Crystal; Symmetry; System; Theory; Remark; Result
Ti₂AlN; P6₃/mmc, no. 194; Cl bound to the Al vacancy, Cl coordinated by 3 Ti, vacancy formation energy included, Cl referenced to Cl₂ gas and removed Al to elemental Al; RPBE on rescaled r²SCAN geometries; not checked against measurements; "solution energy (without zero-point energy) 1.74 eV; solution energy (with zero-point energy from r2SCAN) 1.77 eV"
AuAl2; Fm-3m; free-standing 1.7 nm thick (100) film, 11 atomic layers, both faces Al-terminated, 300 K, current along [011]; PBEsol + non-self-consistent spin-orbit coupling on rescaled r²SCAN geometries; not checked against measurements; "ballistic conductance per width (Fermi level shifted by -0.2 eV) 14.2 G₀/nm; ballistic conductance per width (Fermi level shifted by -0.1 eV) 14.6 G₀/nm; ballistic conductance per width (Fermi level shifted by +0.1 eV) 13.2 G₀/nm; ballistic conductance per width (Fermi level shifted by +0.2 eV) 13.0 G₀/nm"
reaction HF* + O* → OH* + F* on Al/Cu-terminated η2-CuAl(001) (axes b < c < a); -; -; rev-vdW-DF2; not checked against measurements; reaction energy (each species adsorbed separately) -1.65 eV
Ni₂Al₃; P3̄m1, no. 164; D5₁₃ lattice, sheared in [0001] on (112̄0) with the cell free to relax all other stresses; r²SCAN; the indices depend on the axes' setting, which may be turned 180° about c from the usual one; "distance between the Al-Al neighbours that the load stretches most (at 0% shear strain) 2.723 Å; distance between the Al-Al neighbours that the load stretches most (at 1.4% shear strain) 2.741 Å; distance between the Al-Al neighbours that the load stretches most (at 3.5% shear strain) 2.769 Å; distance between the Al-Al neighbours that the load stretches most (at 7% shear strain) 2.820 Å; distance between the Al-Al neighbours that the load stretches most (at 10.5% shear strain) 2.876 Å; distance between the Al-Al neighbours that the load stretches most (at 14% shear strain) 2.939 Å"
wurtzite gallium(III) nitride; P6₃mc, no. 186; complex of Cd substituting for Ga and F in an interstitial position, spin-1/2 center with charge -1 and roughly C1 symmetry; PBEsol on HSE06 geometries; -; "net spin on all the Cd atoms 0.03 electrons; net spin on all the F atoms 0.05 electrons; net spin on all the Ga atoms 0.01 electrons; net spin on all the N atoms 0.91 electrons"
splitting of Al(OH)₂(H₂O)-NHAl(OH)₂(H₂O) (model cluster for AlN) at its Al–N bond by aqueous HF with two etchant molecules taking part; -; microsolvated by 3 additional H2O, c(preassociated etchant) = 1 mol/L, entering ligand first adds to the metal center; LC-ωPBE-D3(BJ)/SMD//B3LYP-D4; "this method missed its lab check; includes the metal's uptake of water; the metal may hold too few waters; forms with a further bridge, which can be much lower, were left out"; "Gibbs energy of the reactant complex relative to the separated reactants (25 °C) -39.7 kJ/mol; Gibbs energy of the first transition state relative to the separated reactants (Al-F forms, 25 °C) -20.5 kJ/mol; Gibbs energy of the first intermediate relative to the separated reactants (with the bond whole and a new group other than water on the metal, 25 °C) -73.6 kJ/mol; Gibbs energy of the second transition state relative to the separated reactants (Al-F forms, 25 °C) -39.4 kJ/mol; Gibbs energy of the product complex relative to the separated reactants (25 °C) -129.1 kJ/mol"
α-Ga₂O₃ (R-3c) with 1.56 at.% of the Ga sublattice occupied by Hf (6.5×10^20 cm^-3); -; periodic neutral impurities, r2SCAN lattice of the undoped host, spin-orbit coupling neglected; LAK on r²SCAN geometries; the same calculation in HSE06 missed its lab check; "optical effective mass along c (undoped host with as many electrons in rigid bands) 0.389 m_e; optical effective mass perpendicular to c (undoped host with as many electrons in rigid bands) 0.371 m_e"
aqueous Si-N acid hydrolysis of Si(NH₂)₂(OH)-NHSiH₃ (SiN cluster model) with H₃O⁺; -; 2 additional explicit water molecules, 1 M etchant, associative mechanism; LC-ωPBE-D3(BJ)/SMD//B3LYP-D4; this method missed its lab check; "Gibbs energy of the fourth transition state relative to the separated reactants (2 H transfers, 25 °C) -26.6 kJ/mol; Gibbs energy of the fourth intermediate relative to the separated reactants (adduct, 25 °C) -92.2 kJ/mol; Gibbs energy of the fifth transition state relative to the separated reactants (Si-N breaks, 25 °C) -69.6 kJ/mol; Gibbs energy of the product complex relative to the separated reactants (25 °C) -123.8 kJ/mol"
P in the Σ17 (410)[001] symmetrical tilt grain boundary of fcc Cu; -; boundary loaded with 1.26 solute atoms per nm²; RPBE; the same calculation in r2SCAN missed its lab check; segregation energy from its most stable site in bulk Cu (negative if bound) (most stable site) -0.67 eV
indium gallium oxide (amorphous, 1 In per 1 Ga); -; "O atom (bonded to 3 In and 1 Ga; to 2 In and 1 Ga without the defect; 2.97 Å from the defect) at an O vacancy holding two H (charge 0; as two H on metals; the missing O was bonded to 3 In and 1 Ga; nearest metals In at 1.9 Å, In at 2.1 Å, Ga at 2.4 Å, In at 2.5 Å and In at 3.9 Å)"; r²SCAN; "such values missed their lab check; a learned potential made the glass"; "quadrupole coupling C_Q of ¹⁷O -2.89 MHz; field-gradient asymmetry η 0.47"
β-Si₃N₄(101̄0) covered with NH₂ (4.5 nm⁻²) and NH (4.5 nm⁻²); -; band of the symmetric C-H stretch of CH3 bonded to Si (3 modes per cell) at the reacting site after the step N-H* + SiMe3(NMe2) → N-SiMe3* + HNMe2, 1.3 nm² surface cell; GGA-PBEsol; "not checked against measurements; the product may have lower forms"; infrared intensity (per cell, field normal to the surface) 4.1 km/mol
tetragonal zirconium dioxide; -; Pd substituting for Zr; r²SCAN; this charge state isn't settled; Bader charge of the Pd atom (defect charge +6) 1.74 e